DFT results

Ga4PtCu3 (space group #123) by optB88-vdW (remark: doubtful: it includes the strain energy of another functional's geometry) → energy of formation -0.02 eV per atom